crystal  symmetry  case  method  remark  surface energy σ [J m⁻²]
HfTi5In6  Immm  (001) surface, 6.3 Å film  r2SCAN meta-GGA  -  1.39
orthorhombic CuGeNO(110) surface  Pmc2₁, orthorhombic  8.4 Å thick film  r2SCAN meta-GGA  -  1.40
monoclinic Nb₂Pt₅Rh₅(100) surface  C2/m, monoclinic  5.2 Å thick film  HISS  doubtful: it includes the strain energy of another functional's geometry  2.39
tetragonal AlAu₈(101) surface  I4/mmm, tetragonal  14.4 Å thick film  HSEsol  doubtful: it includes the strain energy of another functional's geometry  1.23
orthorhombic Cu₂S₃Sn(010) surface  Fdd2, orthorhombic  11.4 Å thick film  GGA-PBEsol  -  0.49
triclinic CrN₃Sr₂(001) surface  P1̄, triclinic  6.0 Å thick film  r2SCAN+rVV10  -  1.11
tetragonal LaPd₄Sn₂(101) surface  I4/mcm, tetragonal  11.7 Å thick film  PET-OMat-S (machine-learned potential)  -  1.00
hexagonal Sb₂Sc₆W(101̄0) surface  P6̄2m, hexagonal  6.5 Å thick film  mBEEF  doubtful: it includes the strain energy of another functional's geometry  0.98
rhombohedral HfN₂Ti(112̄0) surface  R3̄m, rhombohedral  6.2 Å thick film  r2SCAN+SOC  doubtful: it includes the strain energy of another functional's geometry  3.00
tetragonal InSr₄Zn(110) surface  P4/mmm, tetragonal  11.2 Å thick film  r2SCAN meta-GGA  -  0.47
Au8CuIn2  Immm  (001) surface, 5.9 Å film  HISS  doubtful: it includes the strain energy of another functional's geometry  0.85
orthorhombic KMnO₄(001) surface  Pnma, orthorhombic  3.7 Å thick film  r2SCAN meta-GGA  -  0.16